DFT results

Mo (molybdenum) (Im-3m, no. 229), random substitution of molybdenum by sulfur, defect-to-lattice-site ratio 3.0:100
functional: PBEsol
density of states at the Fermi level: 0.62 states/(eV atom)